First-principles data

L12 Cu3Au (Pm-3m, No. 221), In_Cu center, 4.17% In
functional: hybrid DFT (HSE06)
density of electronic states g(E) within roughly 0.4 eV on either side of the Fermi level: 0.239 states/eV per atom

NiPt2Co (Pmm2, No. 25), neutral V_Pt center (next to 4 Co, 2 Ni and 6 Pt), 32-atom cell
functional: r2SCAN+rVV10
density of electronic states g(E) within roughly 0.4 eV on either side of the Fermi level: 0.942 states/eV per atom
spin polarization near EF: -61.79 %
net magnetic moment of the simulation cell (spin only): 28.77 Bohr magnetons
largest single-site spin moment (m_max): 2.231 Bohr magnetons

Y4Zn3Ga (R-3m)
functional: DFT (r2SCAN)
density of electronic states g(E) within roughly 0.4 eV on either side of the Fermi level: 0.693 states/eV per atom
Hill shear modulus: 41.23 GPa
Young's modulus (Voigt–Reuss–Hill average): 102.6 GPa
C11: 130.0 GPa
C12: 39.88 GPa
C13: 31.57 GPa

Pd2SrAs2P2 (Immm, No. 71)
functional: DFT (r2SCAN)
density of electronic states g(E) within roughly 0.4 eV on either side of the Fermi level: 0.256 states/eV per atom
Hill shear modulus: 24.67 GPa
Young's modulus (Voigt–Reuss–Hill average): 67.57 GPa
polycrystalline Poisson's ratio ν (Hill average): 0.370
longitudinal acoustic velocity (polycrystalline average): 4.568 km/s
polycrystalline transverse sound velocity: 2.077 km/s

Ir4LaCaAsP3 (Imm2, No. 44)
functional: DFT (r2SCAN)
density of electronic states g(E) within roughly 0.4 eV on either side of the Fermi level: 0.406 states/eV per atom

Ni6GeTe2 (I4mm, No. 107), S_Te center (8-fold site), 1 in 8
functional: DFT (r2SCAN)
density of electronic states g(E) within roughly 0.4 eV on either side of the Fermi level: 0.625 states/eV per atom

InZnSr6 (C2/m, No. 12), Y_Sr center (12-fold site), 1 in 24
functional: DFT (r2SCAN)
density of electronic states g(E) within roughly 0.4 eV on either side of the Fermi level: 0.923 states/eV per atom

ordered LaP0.5As0.5 (P4/mmm, No. 123), neutral V_As center, 32-atom cell
functional: DFT-PBEsol
density of electronic states g(E) within roughly 0.4 eV on either side of the Fermi level: 0.291 states/eV per atom

Co8HfMg3 (P3m1, No. 156), neutral Hf_Co center (site 4 of 4), 36-atom cell
functional: DFT-PBEsol
density of electronic states g(E) within roughly 0.4 eV on either side of the Fermi level: 1.138 states/eV per atom
spin polarization near EF: -33.69 %
net magnetic moment of the simulation cell (spin only): 20.5 Bohr magnetons
largest single-site spin moment (m_max): 1.272 Bohr magnetons

NiMoNb3Ti (I4/mmm, No. 139)
functional: DFT-PBEsol
density of electronic states g(E) within roughly 0.4 eV on either side of the Fermi level: 0.975 states/eV per atom
highest zone-center phonon frequency of the computed cell: 258.4 cm^-1

Sn4Pt4MnLi3 (P-43m, No. 215)
functional: r2SCAN+rVV10
remark: not the ground state
density of electronic states g(E) within roughly 0.4 eV on either side of the Fermi level: 0.467 states/eV per atom
spin polarization near EF: -8.13 %
largest single-site spin moment (m_max): 4.138 Bohr magnetons
energy of mixing ΔE_mix (reference states: LiPtSn and MnPtSn, both in space group F-43m): 1.756 meV per atom

SrMg4Ge3 (P4/mmm), neutral Mg vacancy, 32-atom cell
functional: hybrid DFT (HSE06)
density of electronic states g(E) within roughly 0.4 eV on either side of the Fermi level: 0.181 states/eV per atom

B2 CoFe (Pm-3m)
functional: r2SCAN+rVV10
density of electronic states g(E) within roughly 0.4 eV on either side of the Fermi level: 0.418 states/eV per atom
spin polarization near EF: -36.58 %
largest single-site spin moment (m_max): 3.084 Bohr magnetons
experiment: ordered moment = 2.9 μB (for Fe, ordered alloy, neutron diffraction and magnetometer)

Mg5PdAl (P4/mmm), neutral Pd-on-Al antisite, 56-atom cell
functional: optB88-vdW
density of electronic states g(E) within roughly 0.4 eV on either side of the Fermi level: 0.338 states/eV per atom

B27 TiSi, Ag_Si center, 1 in 16
functional: hybrid DFT (HSE06)
density of electronic states g(E) within roughly 0.4 eV on either side of the Fermi level: 0.367 states/eV per atom

HfNi2Si2 (I4/mmm)
functional: DFT (r2SCAN)
density of electronic states g(E) within roughly 0.4 eV on either side of the Fermi level: 0.506 states/eV per atom

W5Ti2C3N4 (P3m1, No. 156)
functional: hybrid DFT (HSE06)
density of electronic states g(E) within roughly 0.4 eV on either side of the Fermi level: 0.272 states/eV per atom
Hill shear modulus: 213.6 GPa
Young's modulus (Voigt–Reuss–Hill average): 536.2 GPa
C11: 640.2 GPa
C12: 267.9 GPa
C13: 162.5 GPa

Sb3Se4 (R-3m, No. 166), neutral V_Se center (6-fold site), 49-atom cell
functional: rev-vdW-DF2
density of electronic states g(E) within roughly 0.4 eV on either side of the Fermi level: 0.252 states/eV per atom

Mg3Zr (P4/mmm), neutral Kr interstitial, 48-atom cell
functional: DFT-PBEsol
density of electronic states g(E) within roughly 0.4 eV on either side of the Fermi level: 0.584 states/eV per atom

TaNb3Mo4 (Pmmm), neutral Mo vacancy (next to 6 Nb and 2 Ta), 32-atom cell
functional: hybrid DFT (HSE06)
density of electronic states g(E) within roughly 0.4 eV on either side of the Fermi level: 0.658 states/eV per atom

Pt4Sn (C2/c), neutral Pt vacancy (11-fold site), 30-atom cell
functional: vdW-DF3-opt1
density of electronic states g(E) within roughly 0.4 eV on either side of the Fermi level: 0.615 states/eV per atom

Mg4IrPtSi2 (P-6m2), neutral Pt vacancy, 32-atom cell
functional: vdW-DF3-opt1
density of electronic states g(E) within roughly 0.4 eV on either side of the Fermi level: 0.225 states/eV per atom

Ru5Nb3B2 (P4/mbm, No. 127), P_B center, 1 in 8
functional: r2SCAN+D3(BJ)
density of electronic states g(E) within roughly 0.4 eV on either side of the Fermi level: 0.405 states/eV per atom

CuNi3Ti2 (P-3m1, No. 164), neutral Ni_Ti center, 36-atom cell
functional: hybrid DFT (HSE06)
remark: doubtful: a reported test of magnetic order or of stability may not show what is said of it
density of electronic states g(E) within roughly 0.4 eV on either side of the Fermi level: 0.530 states/eV per atom